{"compound": "HfIr4Zn2Ga", "space_group": "P4/mmm", "method": "r2SCAN", "reflection dip wavelength λ_dip [nm]": 620, "dip reflectivity R_dip [%]": 44}